Q: What does harmonic transition-state theory on optB88-vdW//rev-vdW-DF2 give for IrH(PF$_{3}$)$_{4}$* → IrH(PF$_{3}$)$_{3}$* + PF$_{3}$* on Si-terminated IrSi(011) (b < a < c) (remark: the same calculation in rev-vdW-DF2 missed its lab check on barriers; no saddle, as the path falls straight to the products)?
A: The log10 of the forward rate constant in s⁻¹ (200 °C) is 8.7, the log10 of the forward rate constant in s⁻¹ (300 °C) is 9.4, the log10 of the forward rate constant in s⁻¹ (400 °C) is 9.9, the log10 of the backward rate constant in s⁻¹ (300 °C, per site at unit coverages) is -6.1 and the log10 of the reaction probability per collision from the gas (300 °C) is -0.2.

Task: estimate the harmonic transition-state theory on rev-vdW-DF2 result for CHOH* dissociation to HCO* + H* at the (0001) surface of cobalt (remark: this method missed its lab check on barriers).
Answer: log10 of the forward rate constant in s⁻¹ (200 °C) 6.5, log10 of the forward rate constant in s⁻¹ (300 °C) 7.7, log10 of the forward rate constant in s⁻¹ (400 °C) 8.5 and log10 of the backward rate constant in s⁻¹ (300 °C, per site at unit coverages) 3.0

Q: What does harmonic transition-state theory on rev-vdW-DF2 give for H loss from SiH$_{4}$* to form SiH$_{3}$* and H* on the Si-terminated (111) facet of C54-type TiSi$_{2}$ already bearing 8.8 Br adatoms per nm² (supercell area of 1.36 nm²) (remark: this method missed its lab check on clean surfaces' barriers; the surface itself rearranges; the layer rearranges into a lower form than its reference; the layer has a lower arrangement that the search missed; the barrier may be too high, as the path starts above the reactants' lowest state; counts from the reactant's rearranged layer; the top may be too high, as its layer is in a higher form than the reactant's; the search may have missed a lower arrangement of the layer; may include a further rebuilding of the surface; the layer is metastable)?
A: The log10 of the forward rate constant in s⁻¹ (200 °C) is -2.2, the log10 of the forward rate constant in s⁻¹ (300 °C) is 0.0 and the log10 of the forward rate constant in s⁻¹ (400 °C) is 1.6.

Q: What does harmonic transition-state theory on rev-vdW-DF2 give for the elementary step MoO$_{2}$Br$_{2}$* + H* ⟶ MoO$_{2}$Br* + HBr* on H-precovered Mo(110) at 10.7 H per nm² (supercell area of 1.12 nm²) (remark: this method missed its lab check on clean surfaces' barriers; it may split as it lands; only an estimate, as no saddle converged; may be too fast, as any rise to the separated fragments isn't counted)?
A: The log10 of the forward rate constant in s⁻¹ (200 °C, per site at unit coverages) is -14.0, the log10 of the forward rate constant in s⁻¹ (300 °C, per site at unit coverages) is -8.8 and the log10 of the forward rate constant in s⁻¹ (400 °C, per site at unit coverages) is -5.2.

Task: estimate the harmonic transition-state theory on optB88-vdW//rev-vdW-DF2 result for the dissociation of adsorbed CF$_{2}$ into adsorbed CF and F on C-precovered Ru(0001) (3.9 C atoms per nm²) (supercell area of 1.02 nm²) (remark: the same calculation in rev-vdW-DF2 missed its lab check on clean surfaces' barriers; the search may have missed a lower arrangement of the layer).
Answer: log10 of the forward rate constant in s⁻¹ (200 °C) 10.6, log10 of the forward rate constant in s⁻¹ (300 °C) 11.0, log10 of the forward rate constant in s⁻¹ (400 °C) 11.2 and log10 of the backward rate constant in s⁻¹ (300 °C, per site at unit coverages) 5.3

Task: estimate the harmonic transition-state theory on rev-vdW-DF2 result for the conversion of MoONCl* and H* to MoON* and HCl* on the mixed Mo–N termination of β-Mo$_{2}$N(001) (remark: this method missed its lab check on barriers; only an estimate, as no saddle converged).
Answer: log10 of the forward rate constant in s⁻¹ (200 °C, per site at unit coverages) -13.9, log10 of the forward rate constant in s⁻¹ (300 °C, per site at unit coverages) -9.2, log10 of the forward rate constant in s⁻¹ (400 °C, per site at unit coverages) -5.8 and log10 of the backward rate constant in s⁻¹ (300 °C, per site at unit coverages) 10.6

Q: What does harmonic transition-state theory on RPBE//rev-vdW-DF2 give for the reaction Ir(EtCp)(cod)* → Ir(cod)* + (EtCp)* on Ir(111) (cod: 1,5-cyclooctadiene) (remark: the saddle is mainly another motion than the bond's breaking; the reactant is unbound in this method, so this means little)?
A: The log10 of the forward rate constant in s⁻¹ (200 °C) is -0.3, the log10 of the forward rate constant in s⁻¹ (300 °C) is 2.1 and the log10 of the forward rate constant in s⁻¹ (400 °C) is 3.8.

Q: What does harmonic transition-state theory on r2SCAN+rVV10//rev-vdW-DF2 give for the reaction cyclo[CH2CH2CHCHCH]* → CpH* + H* on Si-terminated CoSi2(111) (remark: the same calculation in rev-vdW-DF2 missed its lab check on barriers)?
A: The log10 of the forward rate constant in s⁻¹ (200 °C) is 6.5, the log10 of the forward rate constant in s⁻¹ (300 °C) is 7.8, the log10 of the forward rate constant in s⁻¹ (400 °C) is 8.8 and the log10 of the backward rate constant in s⁻¹ (300 °C, per site at unit coverages) is 7.9.

Task: estimate the harmonic transition-state theory on optB88-vdW//rev-vdW-DF2 result for the reaction SiH3Br* → SiH2Br* + H* on Si-terminated TiSi(210) (axes b < c < a) (remark: the same calculation in rev-vdW-DF2 missed its lab check on barriers; it probably has a faster way to split).
Answer: log10 of the forward rate constant in s⁻¹ (200 °C) 11.8, log10 of the forward rate constant in s⁻¹ (300 °C) 12.1, log10 of the forward rate constant in s⁻¹ (400 °C) 12.3, log10 of the backward rate constant in s⁻¹ (300 °C, per site at unit coverages) 11.6 and log10 of the reaction probability per collision from the gas (300 °C) 0.0

Q: What does harmonic transition-state theory on RPBE//rev-vdW-DF2 give for the reaction Al(N(CH3)2)(Cp)* → Al(Cp)* + N(CH3)2* on Al-terminated RuAl(100)?
A: The log10 of the forward rate constant in s⁻¹ (200 °C) is 8.9, the log10 of the forward rate constant in s⁻¹ (300 °C) is 9.9, the log10 of the forward rate constant in s⁻¹ (400 °C) is 10.7 and the log10 of the backward rate constant in s⁻¹ (300 °C, per site at unit coverages) is 11.8.

Q: What does harmonic transition-state theory on RPBE//rev-vdW-DF2 give for H$_{2}$O* + O* → 2 OH* on the Al/Sc-terminated Al$_{3}$Sc(111) surface?
A: The log10 of the forward rate constant in s⁻¹ (200 °C, per site at unit coverages) is 6.9, the log10 of the forward rate constant in s⁻¹ (300 °C, per site at unit coverages) is 7.8, the log10 of the forward rate constant in s⁻¹ (400 °C, per site at unit coverages) is 8.5 and the log10 of the backward rate constant in s⁻¹ (300 °C, per site at unit coverages) is 10.0.

Q: What does harmonic transition-state theory on rev-vdW-DF2 give for SiH$_{3}$I* dissociation to SiH$_{2}$I* + H* at the (111) surface of copper (remark: this method missed its lab check on barriers)?
A: The log10 of the forward rate constant in s⁻¹ (200 °C) is 13.0, the log10 of the forward rate constant in s⁻¹ (300 °C) is 13.1, the log10 of the forward rate constant in s⁻¹ (400 °C) is 13.1, the log10 of the backward rate constant in s⁻¹ (300 °C, per site at unit coverages) is 6.5 and the log10 of the reaction probability per collision from the gas (300 °C) is 0.0.

Q: What does harmonic transition-state theory on RPBE//rev-vdW-DF2 give for the reaction CH2OH* → CH2* + OH* on Al/Rh-terminated RhAl(110)?
A: The log10 of the forward rate constant in s⁻¹ (200 °C) is 7.8, the log10 of the forward rate constant in s⁻¹ (300 °C) is 8.7, the log10 of the forward rate constant in s⁻¹ (400 °C) is 9.4 and the log10 of the backward rate constant in s⁻¹ (300 °C, per site at unit coverages) is 5.8.

Q: What does harmonic transition-state theory on r2SCAN+rVV10//rev-vdW-DF2 give for the reaction Rh(acac)(CO)2* → Rh(acac)(CO)* + CO* on Rh(211) (acac: acetylacetonate) (remark: the same calculation in rev-vdW-DF2 missed its lab check on barriers; the slab's lower magnetic state isn't used)?
A: The log10 of the forward rate constant in s⁻¹ (200 °C) is 11.8, the log10 of the forward rate constant in s⁻¹ (300 °C) is 12.0, the log10 of the forward rate constant in s⁻¹ (400 °C) is 12.2, the log10 of the backward rate constant in s⁻¹ (300 °C, per site at unit coverages) is 9.1 and the log10 of the reaction probability per collision from the gas (300 °C) is 0.0.

Task: estimate the harmonic transition-state theory on RPBE//rev-vdW-DF2 result for the reaction Al(dmap)(CH3)2* → Al(CH3)2* + dmap* on Al/Ni-terminated NiAl(110) (dmap: 1-dimethylamino-2-propoxide) (remark: DFT didn't follow the whole path; the reactant is unbound in this method, so this means little).
Answer: log10 of the forward rate constant in s⁻¹ (200 °C) 2.8, log10 of the forward rate constant in s⁻¹ (300 °C) 4.8 and log10 of the forward rate constant in s⁻¹ (400 °C) 6.2

Task: estimate the harmonic transition-state theory on rev-vdW-DF2 result for Si$_{3}$H$_{8}$* → SiH$_{3}$SiH$_{2}$* + SiH$_{3}$* on Si-terminated PtSi(011) (b < a < c) (remark: this method missed its lab check on barriers).
Answer: log10 of the forward rate constant in s⁻¹ (200 °C) 6.4, log10 of the forward rate constant in s⁻¹ (300 °C) 7.5, log10 of the forward rate constant in s⁻¹ (400 °C) 8.2, log10 of the backward rate constant in s⁻¹ (300 °C, per site at unit coverages) -5.8 and log10 of the reaction probability per collision from the gas (300 °C) -5.1

Q: What does harmonic transition-state theory on RPBE//rev-vdW-DF2 give for the reaction HN(CH3)2* → N(CH3)2* + H* on Si-terminated Mo3Si(110)?
A: The log10 of the forward rate constant in s⁻¹ (200 °C) is 2.7, the log10 of the forward rate constant in s⁻¹ (300 °C) is 4.5, the log10 of the forward rate constant in s⁻¹ (400 °C) is 5.9, the log10 of the backward rate constant in s⁻¹ (300 °C, per site at unit coverages) is 7.2 and the log10 of the reaction probability per collision from the gas (300 °C) is -10.2.

Q: What does harmonic transition-state theory on optB88-vdW//rev-vdW-DF2 give for WBr5* + SiH3* → WBr4* + SiH3Br* on tetragonal WSi2(112) (Si termination) (remark: the same calculation in rev-vdW-DF2 missed its lab check on barriers; further bonds break past the saddle)?
A: The log10 of the forward rate constant in s⁻¹ (200 °C, per site at unit coverages) is 6.7, the log10 of the forward rate constant in s⁻¹ (300 °C, per site at unit coverages) is 8.0 and the log10 of the forward rate constant in s⁻¹ (400 °C, per site at unit coverages) is 9.0.

Q: What does harmonic transition-state theory on RPBE//rev-vdW-DF2 give for B–N bond scission of BN* to B* + N* over the Al/Ir termination of IrAl(110)?
A: The log10 of the forward rate constant in s⁻¹ (200 °C) is -4.0, the log10 of the forward rate constant in s⁻¹ (300 °C) is -1.1, the log10 of the forward rate constant in s⁻¹ (400 °C) is 1.1 and the log10 of the backward rate constant in s⁻¹ (300 °C, per site at unit coverages) is 4.9.

Q: What does harmonic transition-state theory on r2SCAN+rVV10//rev-vdW-DF2 give for the reaction Ni(EtCp)2* + H* → Ni(EtCp)* + EtCpH* on Ni/Si-terminated NiSi(111) (EtCpH: 1-ethylcyclopentadiene) (remark: the same calculation in rev-vdW-DF2 missed its lab check on barriers; the path may rise further; only an estimate, as no saddle converged)?
A: The log10 of the forward rate constant in s⁻¹ (200 °C, per site at unit coverages) is -6.7, the log10 of the forward rate constant in s⁻¹ (300 °C, per site at unit coverages) is -3.2, the log10 of the forward rate constant in s⁻¹ (400 °C, per site at unit coverages) is -0.7 and the log10 of the backward rate constant in s⁻¹ (300 °C, per site at unit coverages) is -23.6.

Task: estimate the harmonic transition-state theory on rev-vdW-DF2 result for the reaction P2* → 2 P* on Si-terminated MnP-type RhSi(011) (axes b < a < c) (remark: this method missed its lab check on barriers).
Answer: log10 of the forward rate constant in s⁻¹ (200 °C) 9.3, log10 of the forward rate constant in s⁻¹ (300 °C) 9.9, log10 of the forward rate constant in s⁻¹ (400 °C) 10.4 and log10 of the backward rate constant in s⁻¹ (300 °C, per site at unit coverages) 8.6

Task: estimate the harmonic transition-state theory on RPBE//rev-vdW-DF2 result for the reaction Ti(CH3CH(CH3)O)3(NH2)* → Ti(CH3CH(CH3)O)3(NH)* + H* on N/Ti-terminated TiN(100).
Answer: log10 of the forward rate constant in s⁻¹ (200 °C) -0.8, log10 of the forward rate constant in s⁻¹ (300 °C) 1.7, log10 of the forward rate constant in s⁻¹ (400 °C) 3.4 and log10 of the backward rate constant in s⁻¹ (300 °C, per site at unit coverages) 7.1

Q: What does harmonic transition-state theory on RPBE//rev-vdW-DF2 give for splitting of Co(CO)$_{2}$(NO)* into Co(CO)$_{2}$* + NO* on the mixed aluminum/cobalt-terminated CoAl(110) surface?
A: The log10 of the forward rate constant in s⁻¹ (200 °C) is 2.0, the log10 of the forward rate constant in s⁻¹ (300 °C) is 3.8, the log10 of the forward rate constant in s⁻¹ (400 °C) is 5.0 and the log10 of the backward rate constant in s⁻¹ (300 °C, per site at unit coverages) is 4.9.

Task: estimate the harmonic transition-state theory on optB88-vdW//rev-vdW-DF2 result for the reaction Ru(chd)(CO)* → Ru(CO)* + chd* on Ru/Si-terminated CsCl-type RuSi(110) (chd: 1,3-cyclohexadiene) (remark: the same calculation in rev-vdW-DF2 missed its lab check on barriers; the path may rise further; only an estimate, as no saddle converged).
Answer: log10 of the forward rate constant in s⁻¹ (200 °C) -3.2, log10 of the forward rate constant in s⁻¹ (300 °C) -0.4, log10 of the forward rate constant in s⁻¹ (400 °C) 1.5 and log10 of the backward rate constant in s⁻¹ (300 °C, per site at unit coverages) 7.9

Task: estimate the harmonic transition-state theory on r2SCAN+rVV10//rev-vdW-DF2 result for the reaction SiBrCl* → SiCl* + Br* on Si-terminated hexagonal MoSi2(10-11) (remark: the same calculation in rev-vdW-DF2 missed its lab check on barriers; the surface itself rearranges).
Answer: log10 of the forward rate constant in s⁻¹ (200 °C) 9.3, log10 of the forward rate constant in s⁻¹ (300 °C) 9.9, log10 of the forward rate constant in s⁻¹ (400 °C) 10.3 and log10 of the backward rate constant in s⁻¹ (300 °C, per site at unit coverages) 4.1

Task: estimate the harmonic transition-state theory on r2SCAN+rVV10//rev-vdW-DF2 result for the reaction AlH(CH3)2I* + Cu* → AlH(CH3)I* + Cu(CH3)* on Al-terminated θ-CuAl2(001) (remark: the same calculation in rev-vdW-DF2 missed its lab check on barriers; the surface itself rearranges; the saddle is only one stage's, and another may be higher; DFT didn't follow the whole path).
Answer: log10 of the forward rate constant in s⁻¹ (200 °C, per site at unit coverages) 5.4, log10 of the forward rate constant in s⁻¹ (300 °C, per site at unit coverages) 6.6 and log10 of the forward rate constant in s⁻¹ (400 °C, per site at unit coverages) 7.4

Q: What does harmonic transition-state theory on rev-vdW-DF2 give for CH$_{3}$C(CH)N(ads) → CH$_{3}$CN(ads) + CH(ads) on W(110) (remark: this method missed its lab check on barriers)?
A: The log10 of the forward rate constant in s⁻¹ (200 °C) is 7.1, the log10 of the forward rate constant in s⁻¹ (300 °C) is 8.2, the log10 of the forward rate constant in s⁻¹ (400 °C) is 8.9 and the log10 of the backward rate constant in s⁻¹ (300 °C, per site at unit coverages) is -1.2.

Q: What does harmonic transition-state theory on optB88-vdW//rev-vdW-DF2 give for the reaction CH4* → CH3* + H* on Al-terminated Al3Ta(110) (remark: the same calculation in rev-vdW-DF2 missed its lab check on barriers)?
A: The log10 of the forward rate constant in s⁻¹ (200 °C) is -5.7, the log10 of the forward rate constant in s⁻¹ (300 °C) is -2.9, the log10 of the forward rate constant in s⁻¹ (400 °C) is -0.8, the log10 of the backward rate constant in s⁻¹ (300 °C, per site at unit coverages) is 2.2 and the log10 of the reaction probability per collision from the gas (300 °C) is -14.0.

Q: What does harmonic transition-state theory on r2SCAN+rVV10//rev-vdW-DF2 give for the dissociation of CH$_{3}$CCH* into CH$_{3}$CC* and H* on N-terminated ε-TaN(10-11) (remark: the same calculation in rev-vdW-DF2 missed its lab check on barriers)?
A: The log10 of the forward rate constant in s⁻¹ (200 °C) is -0.8, the log10 of the forward rate constant in s⁻¹ (300 °C) is 1.8, the log10 of the forward rate constant in s⁻¹ (400 °C) is 3.6, the log10 of the backward rate constant in s⁻¹ (300 °C, per site at unit coverages) is 1.3 and the log10 of the reaction probability per collision from the gas (300 °C) is 0.0.

Q: What does harmonic transition-state theory on r2SCAN+rVV10//rev-vdW-DF2 give for CH$_{3}$NHCHCH$_{2}$* → CH$_{3}$NHCCH$_{2}$* + H* on Co/Si-terminated CoSi(100) (remark: the same calculation in rev-vdW-DF2 missed its lab check on barriers; the slab's lower magnetic state isn't used)?
A: The log10 of the forward rate constant in s⁻¹ (200 °C) is 6.0, the log10 of the forward rate constant in s⁻¹ (300 °C) is 7.4, the log10 of the forward rate constant in s⁻¹ (400 °C) is 8.4, the log10 of the backward rate constant in s⁻¹ (300 °C, per site at unit coverages) is 10.0 and the log10 of the reaction probability per collision from the gas (300 °C) is 0.0.

Task: estimate the harmonic transition-state theory on rev-vdW-DF2 result for the reaction cyclo[C(CH2CH3)(SiI2)CHCHCHCH]* → cyclo[C(CH2CH3)(SiI)CHCHCHCH]* + I* on Si-terminated NiSi2(111) (remark: this method missed its lab check on barriers).
Answer: log10 of the forward rate constant in s⁻¹ (200 °C) 8.3, log10 of the forward rate constant in s⁻¹ (300 °C) 9.1, log10 of the forward rate constant in s⁻¹ (400 °C) 9.7 and log10 of the backward rate constant in s⁻¹ (300 °C, per site at unit coverages) 3.4